r²SCAN+rVV10 predicts that the (110) surface of non-polar orthorhombic (Pbcn) Hf0.5Zr0.5O2 (bare, lowest termination found) (remark: not checked against measurements) has a surface energy of 1.75 J/m².
r²SCAN+rVV10 predicts that the (201) surface of antipolar orthorhombic (Pbca) ZrO2 (long axis a, with water at a chemical potential of -1.5 eV from a free molecule's energy at 0 K, lowest termination found) (remark: this method missed its lab check) has a surface energy of 1.60 J/m².
r²SCAN+rVV10 gives the (001) crystal face of the non-centrosymmetric orthorhombic Pca2_1 polymorph of HfO2 (polar axis c, with water at a chemical potential of -1.5 eV from a free molecule's energy at 0 K, lowest termination found, mean of both sides, with H⁺ taken off on the polarization's positive face and H⁺ added on its negative one) (remark: this method missed its lab check) a surface energy of 1.66 J/m².